Relaxed structures from a DFT study of a neutral S atom on N's site in clean InN(10-10)

They can include metastable forms and reference structures, such as a clean host or a free molecule. Learned potentials proposed many of the starting structures, and made any amorphous part.

A slab (H16In80N79S), relaxed in r2SCAN+rVV10 with the first 48 atoms held:
176
Lattice="14.1508 0 0 0 11.4112 0 0 0 27.5" pbc="T T F"
H 0 5.147 6
H 3.538 5.147 6
H 7.075 5.147 6
H 10.613 5.147 6
H 0 10.852 6
H 3.538 10.852 6
H 7.075 10.852 6
H 10.613 10.852 6
H 0 2.487 6.701
H 3.538 2.487 6.701
H 7.075 2.487 6.701
H 10.613 2.487 6.701
H 0 8.193 6.701
H 3.538 8.193 6.701
H 7.075 8.193 6.701
H 10.613 8.193 6.701
In 0 0 7.658
In 3.538 0 7.658
In 7.075 0 7.658
In 10.613 0 7.658
N 0 2.165 7.658
N 3.538 2.165 7.658
N 7.075 2.165 7.658
N 10.613 2.165 7.658
In 0 5.706 7.658
In 3.538 5.706 7.658
In 7.075 5.706 7.658
In 10.613 5.706 7.658
N 0 7.87 7.658
N 3.538 7.87 7.658
N 7.075 7.87 7.658
N 10.613 7.87 7.658
In 1.769 2.853 8.68
In 5.307 2.853 8.68
In 8.844 2.853 8.68
In 12.382 2.853 8.68
N 1.769 5.018 8.68
N 5.307 5.018 8.68
N 8.844 5.018 8.68
N 12.382 5.018 8.68
In 1.769 8.558 8.68
In 5.307 8.558 8.68
In 8.844 8.558 8.68
In 12.382 8.558 8.68
N 1.769 10.723 8.68
N 5.307 10.723 8.68
N 8.844 10.723 8.68
N 12.382 10.723 8.68
N 1.77 2.141 10.704
N 5.305 2.141 10.704
N 8.847 2.139 10.702
N 12.38 2.139 10.702
In 1.77 5.674 10.718
In 5.306 5.674 10.718
In 8.852 5.674 10.716
In 12.375 5.674 10.716
N 1.768 7.848 10.705
N 5.308 7.848 10.705
N 8.846 7.848 10.705
N 12.38 7.848 10.705
In 1.769 11.377 10.721
In 5.307 11.377 10.721
In 8.847 11.377 10.721
In 12.379 11.377 10.721
In 3.538 2.833 11.738
In 7.077 2.826 11.736
In 10.613 2.83 11.742
In 14.149 2.826 11.736
N 7.08 4.989 11.738
N 14.146 4.989 11.738
In 3.538 8.538 11.738
In 7.078 8.54 11.739
In 10.613 8.538 11.745
In 14.148 8.54 11.739
N 3.538 4.997 11.76
N 10.613 4.995 11.764
N -0.001 10.703 11.758
N 3.538 10.701 11.759
N 7.076 10.703 11.758
N 10.613 10.7 11.762
N 7.08 2.145 13.782
N 10.613 2.14 13.785
N 14.146 2.145 13.782
N 3.538 2.151 13.787
In 3.538 5.681 13.796
In 7.104 5.678 13.762
In 10.613 5.68 13.804
In 14.123 5.678 13.762
N -0.001 7.844 13.786
N 3.538 7.844 13.787
N 7.076 7.844 13.786
N 10.613 7.846 13.79
In 3.538 11.395 13.795
In 7.085 11.389 13.797
In 10.613 11.383 13.803
In 14.142 11.389 13.797
In 1.764 2.821 14.804
In 5.312 2.821 14.804
In 8.848 2.835 14.805
In 12.378 2.835 14.805
N 1.749 4.99 14.79
N 5.327 4.99 14.79
N 8.844 5 14.836
N 12.382 5 14.836
In 8.845 8.539 14.81
In 12.382 8.539 14.81
In 1.769 8.556 14.786
In 5.306 8.557 14.786
N 1.768 10.708 14.812
N 5.308 10.708 14.812
N 8.844 10.701 14.83
N 12.383 10.701 14.83
N 1.738 2.083 16.841
N 5.337 2.083 16.841
In 1.549 5.765 16.761
In 5.526 5.765 16.761
N 8.845 2.142 16.855
N 12.381 2.142 16.855
In 8.88 5.673 16.897
In 12.346 5.673 16.897
N 8.847 7.841 16.862
N 12.38 7.841 16.862
N 1.755 7.896 16.86
N 5.32 7.896 16.86
In 1.748 11.312 16.88
In 5.327 11.312 16.88
In 8.851 11.385 16.884
In 12.375 11.385 16.884
In 7.08 2.843 17.844
In 14.146 2.843 17.844
In 10.613 8.566 17.849
In 3.538 2.531 17.853
In 10.613 2.839 17.851
N 7.113 5.003 17.932
N 10.613 4.992 17.928
N 14.113 5.003 17.932
In 3.538 8.511 17.905
In 7.101 8.571 17.871
In 14.125 8.571 17.871
N 3.538 10.697 17.929
N 7.093 10.716 17.921
N 10.613 10.718 17.908
N 14.133 10.716 17.921
S 3.538 5.035 18.058
N 0.001 2.149 19.931
N 7.075 2.149 19.931
N 10.613 2.126 19.94
N 10.613 7.835 19.936
N 3.537 2.1 19.983
In 10.613 5.683 20.042
N 0.008 7.833 19.954
N 7.067 7.833 19.954
In 7.092 11.407 20.032
In 10.613 11.383 20.032
In 14.134 11.406 20.032
In 0.008 5.683 20.06
In 7.067 5.683 20.06
N 3.538 7.866 20.062
In 3.538 11.355 20.077
In 3.538 5.791 20.615
In 1.767 2.994 20.73
In 5.308 2.993 20.73
In 8.851 3.014 20.716
In 12.375 3.014 20.716
In 8.85 8.709 20.724
In 12.376 8.71 20.724
In 1.732 8.762 20.761
In 5.343 8.762 20.761
N 8.844 5.037 20.976
N 12.383 5.037 20.976
N 8.846 10.735 20.972
N 12.38 10.735 20.972
N 1.746 10.782 21.002
N 5.33 10.783 21.002
N 1.698 4.998 21.143
N 5.377 4.998 21.143

A slab (H16In80N79S), relaxed in r2SCAN+rVV10 with the first 48 atoms held:
176
Lattice="14.1508 0 0 0 11.4112 0 0 0 27.5" pbc="T T F"
H 0 5.147 6
H 3.538 5.147 6
H 7.075 5.147 6
H 10.613 5.147 6
H 0 10.852 6
H 3.538 10.852 6
H 7.075 10.852 6
H 10.613 10.852 6
H 0 2.487 6.701
H 3.538 2.487 6.701
H 7.075 2.487 6.701
H 10.613 2.487 6.701
H 0 8.193 6.701
H 3.538 8.193 6.701
H 7.075 8.193 6.701
H 10.613 8.193 6.701
In 0 0 7.658
In 3.538 0 7.658
In 7.075 0 7.658
In 10.613 0 7.658
N 0 2.165 7.658
N 3.538 2.165 7.658
N 7.075 2.165 7.658
N 10.613 2.165 7.658
In 0 5.706 7.658
In 3.538 5.706 7.658
In 7.075 5.706 7.658
In 10.613 5.706 7.658
N 0 7.87 7.658
N 3.538 7.87 7.658
N 7.075 7.87 7.658
N 10.613 7.87 7.658
In 1.769 2.853 8.68
In 5.307 2.853 8.68
In 8.844 2.853 8.68
In 12.382 2.853 8.68
N 1.769 5.018 8.68
N 5.307 5.018 8.68
N 8.844 5.018 8.68
N 12.382 5.018 8.68
In 1.769 8.558 8.68
In 5.307 8.558 8.68
In 8.844 8.558 8.68
In 12.382 8.558 8.68
N 1.769 10.723 8.68
N 5.307 10.723 8.68
N 8.844 10.723 8.68
N 12.382 10.723 8.68
N 1.746 2.131 10.693
N 5.307 2.142 10.704
N 8.867 2.131 10.693
N 12.382 2.14 10.705
In 1.762 5.676 10.719
In 5.307 5.673 10.722
In 8.851 5.676 10.72
In 12.382 5.671 10.722
N 1.766 7.849 10.704
N 5.307 7.847 10.706
N 8.847 7.849 10.704
N 12.382 7.846 10.704
In 1.762 11.369 10.723
In 5.307 11.376 10.721
In 8.851 11.369 10.723
In 12.382 11.376 10.724
In 3.51 2.828 11.696
In 7.104 2.828 11.697
In 10.62 2.83 11.749
In 14.143 2.83 11.748
In 3.534 8.542 11.734
In 7.079 8.542 11.735
In 10.617 8.534 11.747
In 14.147 8.534 11.747
N -0.001 4.994 11.764
N 3.535 4.991 11.756
N 7.078 4.991 11.757
N 10.613 4.995 11.764
N 3.537 10.705 11.76
N 7.076 10.705 11.761
N 10.615 10.698 11.768
N 14.148 10.698 11.767
N 3.509 2.134 13.745
N 7.105 2.134 13.745
N 0 2.14 13.793
N 10.613 2.14 13.793
In 3.505 5.698 13.788
In 7.109 5.698 13.789
In 10.62 5.676 13.807
In 14.144 5.676 13.806
N 10.614 7.844 13.791
N 14.149 7.844 13.79
N 3.517 7.851 13.778
N 7.097 7.851 13.778
In 3.54 11.372 13.806
In 7.074 11.372 13.807
In 10.617 11.385 13.809
In 14.147 11.385 13.808
In 5.307 2.946 14.522
In 1.763 2.829 14.818
In 8.85 2.828 14.82
In 12.382 2.831 14.816
N 1.765 4.988 14.835
N 8.848 4.988 14.837
N 12.382 4.994 14.842
N 5.307 5.058 14.809
In 5.306 8.469 14.788
In 12.382 8.534 14.816
In 1.759 8.551 14.811
In 8.854 8.552 14.812
N 5.306 10.639 14.804
N 1.771 10.715 14.838
N 8.842 10.715 14.839
N 12.382 10.697 14.836
N 1.72 2.125 16.871
S 5.309 2.117 16.887
N 8.893 2.127 16.873
N 12.382 2.12 16.86
In 5.307 5.648 16.905
In 1.732 5.689 16.88
In 8.882 5.69 16.882
In 12.382 5.672 16.9
N 1.743 7.843 16.854
N 5.306 7.84 16.875
N 8.87 7.844 16.855
N 12.382 7.84 16.867
In 5.307 11.014 16.907
In 1.767 11.361 16.903
In 8.846 11.361 16.906
In 12.382 11.364 16.895
In 10.655 2.839 17.881
In 14.11 2.836 17.88
N 10.62 4.993 17.924
N 14.145 4.99 17.922
N 3.509 5.076 17.941
N 7.104 5.08 17.944
In 3.502 8.466 17.89
In 7.11 8.463 17.892
In 10.625 8.555 17.866
In 14.14 8.557 17.865
N 3.5 10.631 17.939
N 7.112 10.628 17.939
N 10.616 10.709 17.922
N 14.148 10.71 17.922
In 3.275 2.966 18.03
In 7.339 2.97 18.033
N 0.003 7.816 19.946
N 10.611 7.817 19.949
N 3.484 2.121 20.021
N 7.126 2.12 20.021
N 10.621 2.112 19.97
N 14.145 2.112 19.972
In 10.617 5.664 20.046
In 14.145 5.665 20.04
N 3.534 7.82 19.993
N 7.078 7.82 19.997
In 3.518 11.369 20.044
In 7.093 11.368 20.042
In 10.622 11.367 20.045
In 14.145 11.365 20.048
In 3.532 5.676 20.101
In 7.08 5.675 20.108
In 5.305 2.959 20.733
In 5.305 8.723 20.733
In 12.383 8.686 20.734
In 12.382 2.991 20.76
In 1.756 8.696 20.753
In 8.858 8.704 20.75
In 1.717 2.984 20.854
In 8.896 2.976 20.856
N 1.753 5.019 21.005
N 5.303 4.983 20.981
N 8.859 5.01 21.002
N 12.383 5.019 20.989
N 1.76 10.723 20.995
N 8.854 10.731 20.994
N 12.383 10.711 20.989
N 5.306 10.752 20.957

A slab (H16In80N79S), relaxed in r2SCAN+rVV10 with the first 48 atoms held:
176
Lattice="14.1508 0 0 0 11.4112 0 0 0 27.5" pbc="T T F"
H 0 5.147 6
H 3.538 5.147 6
H 7.075 5.147 6
H 10.613 5.147 6
H 0 10.852 6
H 3.538 10.852 6
H 7.075 10.852 6
H 10.613 10.852 6
H 0 2.487 6.701
H 3.538 2.487 6.701
H 7.075 2.487 6.701
H 10.613 2.487 6.701
H 0 8.193 6.701
H 3.538 8.193 6.701
H 7.075 8.193 6.701
H 10.613 8.193 6.701
In 0 0 7.658
In 3.538 0 7.658
In 7.075 0 7.658
In 10.613 0 7.658
N 0 2.165 7.658
N 3.538 2.165 7.658
N 7.075 2.165 7.658
N 10.613 2.165 7.658
In 0 5.706 7.658
In 3.538 5.706 7.658
In 7.075 5.706 7.658
In 10.613 5.706 7.658
N 0 7.87 7.658
N 3.538 7.87 7.658
N 7.075 7.87 7.658
N 10.613 7.87 7.658
In 1.769 2.853 8.68
In 5.307 2.853 8.68
In 8.844 2.853 8.68
In 12.382 2.853 8.68
N 1.769 5.018 8.68
N 5.307 5.018 8.68
N 8.844 5.018 8.68
N 12.382 5.018 8.68
In 1.769 8.558 8.68
In 5.307 8.558 8.68
In 8.844 8.558 8.68
In 12.382 8.558 8.68
N 1.769 10.723 8.68
N 5.307 10.723 8.68
N 8.844 10.723 8.68
N 12.382 10.723 8.68
N 1.746 2.126 10.691
N 5.33 2.126 10.691
N 8.843 2.14 10.705
N 12.383 2.14 10.706
In 1.735 5.69 10.718
In 5.34 5.69 10.718
In 8.851 5.668 10.725
In 12.375 5.668 10.725
N 1.747 7.85 10.702
N 5.328 7.85 10.702
N 8.845 7.844 10.704
N 12.381 7.844 10.704
In 1.77 11.355 10.731
In 5.305 11.355 10.731
In 8.848 11.376 10.726
In 12.378 11.376 10.726
In 3.538 2.939 11.501
In 10.613 2.826 11.748
In 3.538 8.459 11.732
N 3.538 10.629 11.74
In 7.088 2.823 11.764
In 14.138 2.823 11.764
N 7.081 4.984 11.77
N 10.613 4.991 11.772
N 14.145 4.984 11.77
N 3.538 5.056 11.751
In 7.09 8.545 11.754
In 10.613 8.529 11.752
In 14.137 8.545 11.754
N -0.001 10.711 11.774
N 7.076 10.71 11.774
N 10.613 10.693 11.765
S 3.538 2.109 13.835
N 7.13 2.125 13.807
N 10.613 2.116 13.78
N 14.096 2.125 13.807
In 3.538 5.651 13.836
In 7.114 5.689 13.807
In 10.613 5.675 13.82
In 14.112 5.689 13.807
N 3.538 7.841 13.81
N 7.101 7.842 13.787
N 10.613 7.84 13.794
N 14.125 7.842 13.787
In 3.538 11.009 13.833
In 7.081 11.363 13.829
In 10.613 11.363 13.814
In 14.146 11.363 13.829
In 8.896 2.818 14.846
In 12.33 2.818 14.846
In 8.857 8.533 14.837
In 12.369 8.533 14.837
N 8.853 4.98 14.852
N 12.373 4.979 14.852
N 1.738 5.053 14.869
N 5.338 5.053 14.869
In 1.731 8.453 14.857
In 5.344 8.454 14.857
N 1.73 10.624 14.872
N 5.345 10.624 14.872
N 8.849 10.694 14.852
N 12.377 10.694 14.852
In 1.499 2.938 15.003
In 5.577 2.938 15.003
N 1.733 2.118 16.949
N 5.343 2.119 16.949
N 8.851 2.123 16.892
N 12.375 2.123 16.892
In 8.848 5.657 16.919
In 12.379 5.657 16.918
N 1.763 7.832 16.913
N 5.313 7.832 16.913
N 8.845 7.826 16.878
N 12.382 7.826 16.878
In 1.757 11.352 16.922
In 5.318 11.353 16.922
In 8.851 11.361 16.919
In 12.375 11.362 16.919
In 1.761 5.676 16.965
In 5.314 5.676 16.965
In 3.537 2.828 17.888
In 10.613 2.832 17.901
N 3.537 4.98 17.931
N 7.087 4.98 17.942
N 10.613 4.986 17.933
N 14.139 4.979 17.941
In 7.091 8.545 17.889
In 10.613 8.534 17.877
In 14.135 8.545 17.889
In 3.538 8.554 17.883
N 3.538 10.709 17.921
N 7.084 10.699 17.938
N 10.613 10.689 17.935
N 14.141 10.699 17.938
In 7.117 2.825 17.95
In 14.109 2.824 17.95
N 3.537 2.103 19.969
N 7.089 2.097 20.016
N 10.613 2.1 19.983
N 14.137 2.097 20.017
N 3.538 7.807 19.958
N 7.08 7.805 19.967
N 10.614 7.804 19.959
N 14.145 7.806 19.967
In 3.537 5.653 20.064
In 7.083 5.653 20.072
In 10.614 5.652 20.059
In 14.143 5.653 20.072
In 3.538 11.358 20.059
In 7.082 11.352 20.073
In 10.613 11.354 20.061
In 14.145 11.352 20.073
In 1.768 8.677 20.739
In 5.308 8.678 20.74
In 8.85 8.678 20.748
In 12.377 8.68 20.749
In 1.77 2.977 20.758
In 5.305 2.976 20.754
In 8.857 2.978 20.789
In 12.369 2.976 20.789
N 1.767 5.005 20.988
N 5.307 5.003 20.991
N 8.85 5.007 21.006
N 12.376 5.005 21.007
N 1.771 10.702 20.986
N 5.305 10.703 20.986
N 8.85 10.703 21.003
N 12.377 10.705 21.004
